DFT results

* Ru$_{3}$MoV$_{4}$ (Pmmm), 99Ru Mössbauer resonance: r2SCAN meta-GGA average Mössbauer isomer shift (IS) referenced to ruthenium metal 0.09 mm/s
* Ru$_{5}$ZrHf$_{2}$B$_{2}$ (P4/mbm), 99Ru Mössbauer resonance: r2SCAN meta-GGA average Mössbauer isomer shift (IS) referenced to ruthenium metal -0.17 mm/s
* Y3Ru3Al (Cmcm), 99Ru Mössbauer spectrum: r2SCAN meta-GGA average Mössbauer isomer shift (IS) referenced to ruthenium metal 0.16 mm/s
* Al$_{6}$RhRu$_{5}$ (Cmmm), 99Ru Mössbauer resonance: r2SCAN meta-GGA average Mössbauer isomer shift (IS) referenced to ruthenium metal -0.40 mm/s
* Ru$_{7}$Sr$_{2}$B$_{8}$ (P4$_{2}$/m), 99Ru Mössbauer resonance: r2SCAN meta-GGA average Mössbauer isomer shift (IS) referenced to ruthenium metal -0.24 mm/s
* Ta2Ru5SiB2 (P4/mbm), 99Ru Mössbauer spectrum: r2SCAN meta-GGA average Mössbauer isomer shift (IS) referenced to ruthenium metal -0.21 mm/s
* Sr2Ru5B4 (Fmmm), 99Ru Mössbauer spectrum: r2SCAN meta-GGA average Mössbauer isomer shift (IS) referenced to ruthenium metal -0.15 mm/s
* Ru$_{4}$TaZr$_{3}$ (Pmmm), 99Ru Mössbauer resonance: r2SCAN meta-GGA average Mössbauer isomer shift (IS) referenced to ruthenium metal -0.05 mm/s
* K2AgRuBr6 (R-3m), 99Ru Mössbauer spectrum: r²SCAN+rVV10 average Mössbauer isomer shift (IS) referenced to ruthenium metal -0.75 mm/s
* Mg2Ru5AlP2 (P4/mbm), 99Ru Mössbauer spectrum: r2SCAN meta-GGA average Mössbauer isomer shift (IS) referenced to ruthenium metal -0.48 mm/s
* YBiRu2O7 (Imma), 99Ru Mössbauer spectrum: r2SCAN meta-GGA average Mössbauer isomer shift (IS) referenced to ruthenium metal -0.28 mm/s
* Ru$_{6}$CaP$_{4}$ (P-6m2), 99Ru Mössbauer resonance: r2SCAN meta-GGA average Mössbauer isomer shift (IS) referenced to ruthenium metal -0.45 mm/s